Calculated properties

With optB88-vdW//rev-vdW-DF2, we obtain for the reaction AlBr2Cl* → AlBr2* + Cl* on Al/Sc-terminated Al3Sc(111) (remark: the same calculation in rev-vdW-DF2 missed its lab check) an ETS − EIS, with the adsorbed reactant as initial state of 0.21 eV and an ETS relative to the gas-phase reactant of -1.82 eV.
With r2SCAN ΔSCF, we obtain for Va_Hf in hafnon (HfSiO4) (charge -4, atom: Si with 4 O at 1.58 to 1.66 Å, 3.0 Å from the defect) (remark: such values missed their lab check; the frozen core may make Si's shifts 10 to 20% too large) a Si 2p binding energy shift with respect to the pristine bulk of -1.67 eV, an initial-state Si 2p binding-energy shift with respect to the pristine crystal of -1.68 eV and a final-state relaxation contribution to the Si 2p BE shift from the perfect-lattice value of 0.01 eV.